{"compound": "SrPdPb", "space_group": "Pnma", "method": "PBE", "ρ_calc [g/cm^3]": 8.29, "energy relative to competing phases [meV atom⁻¹]": -67, "cohesive energy of the solid [eV per atom]": 3.35, "total density of states (TDOS) at EF [per eV per atom]": 0.44}
{"compound": "MoBeB", "space_group": "P63/mmc", "method": "r2SCAN", "ρ_calc [g/cm^3]": 6.92, "energy relative to competing phases [meV atom⁻¹]": -18, "cohesive energy of the solid [eV per atom]": 5.62, "total density of states (TDOS) at EF [per eV per atom]": 0.29}
{"compound": "LiNiCuAl", "space_group": "F-43m", "method": "r2SCAN", "ρ_calc [g/cm^3]": 5.52, "cohesive energy of the solid [eV per atom]": 3.70, "total density of states (TDOS) at EF [per eV per atom]": 0.38}
{"compound": "TlBiSe2", "space_group": "R3m", "method": "r2SCAN", "ρ_calc [g/cm^3]": 7.78, "energy relative to competing phases [meV atom⁻¹]": 13, "cohesive energy of the solid [eV per atom]": 2.85}
{"compound": "Li2CuSiO4", "space_group": "I-42m", "method": "PBE", "ρ_calc [g/cm^3]": 3.40, "energy relative to competing phases [meV atom⁻¹]": 59, "cohesive energy of the solid [eV per atom]": 4.96}
{"compound": "cesium chromium tribromide (CsCrBr3)", "space_group": "P4/mbm", "method": "r2SCAN+U+rVV10", "ρ_calc [g/cm^3]": 4.65, "energy relative to competing phases [meV atom⁻¹]": 22, "total density of states (TDOS) at EF [per eV per atom]": 0.06}
{"compound": "pyr-iron(III) fluoride", "method": "PBE", "ρ_calc [g/cm^3]": 2.62, "energy relative to competing phases [meV atom⁻¹]": 29, "cohesive energy of the solid [eV per atom]": 4.26, "expt.": "FeF3 (R-3c): cohesive energy 4.25 eV per atom (heats of formation); FeF3 (hexagonal): density 3.52 g/cm³"}
{"compound": "LiBaVO4", "space_group": "I-4", "method": "r2SCAN+rVV10", "ρ_calc [g/cm^3]": 4.04, "energy relative to competing phases [meV atom⁻¹]": 51, "cohesive energy of the solid [eV per atom]": 5.79}
{"compound": "CsSrBi", "space_group": "P-62m", "method": "r2SCAN+rVV10", "ρ_calc [g/cm^3]": 5.22, "energy relative to competing phases [meV atom⁻¹]": 143, "cohesive energy of the solid [eV per atom]": 2.52}
{"compound": "Yb2CdPb", "space_group": "Fm-3m", "method": "r2SCAN", "ρ_calc [g/cm^3]": 10.12, "energy relative to competing phases [meV atom⁻¹]": -35, "cohesive energy of the solid [eV per atom]": 2.57, "total density of states (TDOS) at EF [per eV per atom]": 0.47}
{"compound": "Sr3CoPdO5", "space_group": "C2/c", "method": "r2SCAN+U", "ρ_calc [g/cm^3]": 5.85, "energy relative to competing phases [meV atom⁻¹]": -2}
{"compound": "Mn2CrO4", "space_group": "Imma", "method": "r2SCAN+U", "ρ_calc [g/cm^3]": 4.89, "energy relative to competing phases [meV atom⁻¹]": 19}
{"compound": "RbAgTiF7", "space_group": "P21", "method": "r2SCAN+U", "ρ_calc [g/cm^3]": 3.97, "energy relative to competing phases [meV atom⁻¹]": 25}
{"compound": "SrCoIr", "space_group": "Imma", "method": "r2SCAN", "ρ_calc [g/cm^3]": 10.12, "energy relative to competing phases [meV atom⁻¹]": 132, "cohesive energy of the solid [eV per atom]": 4.60, "total density of states (TDOS) at EF [per eV per atom]": 0.61}
{"compound": "ZrTi2B2O", "space_group": "Cmmm", "method": "PBE", "ρ_calc [g/cm^3]": 5.61, "cohesive energy of the solid [eV per atom]": 6.85, "total density of states (TDOS) at EF [per eV per atom]": 0.37}
{"compound": "Tl2HgSnSe4", "space_group": "I-42m", "method": "r2SCAN", "ρ_calc [g/cm^3]": 7.48, "energy relative to competing phases [meV atom⁻¹]": -8, "expt.": "density 7.7871 g/cm³ (tetragonal, X-ray density)"}